Task: estimate the DFT-r2SCAN result for tetragonal LaLi2Pd2 (No. 139).
Answer: energy of formation -0.55 eV/atom

Q: What does r²SCAN with spin-orbit coupling give for monoclinic BiLaO6W (No. 7)?
A: The spin splitting at the valence edge in r2SCAN is 17 meV, the spin splitting at the conduction edge in r2SCAN is 154 meV, the Rashba coefficient of the conduction edge in r2SCAN is 0.62 eV Å, the share of the conduction edge's spins on one axis in r2SCAN is 100 % and the overall share of the conduction edge's spins on one axis in r2SCAN is 100 %.

Q: What does DFT-r2SCAN give for rhombohedral LaNaSe2 (No. 166)?
A: The electronic permittivity by r2SCAN is 5.37.

Q: What does DFT-PBEsol give for orthorhombic Ga3LaRh (No. 63)?
A: The phonon-limited resistivity at 300 K along the best direction is 29.65 μΩ cm, the ratio of the highest to the lowest resistivity by direction is 1.66, the phonon-limited resistivity at 77 K by Ziman's formula is 6.83 μΩ cm, the rise of the phonon-limited resistivity with temperature at 300 K is 0.352 % per K, the Drude lifetime of the electrons at 300 K is 11.9 fs and the plasma energy in PBEsol is 3.35 eV.